Computed values

F-43m 3C-SiC with Mn impurities filling 3.12% of the Si sites (N_Mn = 1.5×10²¹ cm⁻³), without spin-orbit coupling, periodic arrangement of neutral dopant atoms, undoped bulk r2SCAN cell dimensions / r²SCAN (remark: not checked against measurements) / average minority-spin Mn d-level energy in the conduction band above the valence-band edge: 2.94 eV / bottom of the minority-spin manganese d level in the conduction band above the valence band edge: 2.30 eV / upper edge of the minority-spin manganese d level in the conduction band above the valence-band maximum: 3.97 eV / degree of filling of the minority-spin manganese d impurity level lying in the conduction band: 0.0 % / minority-spin Mn d conduction-band level weight on Mn: 66 %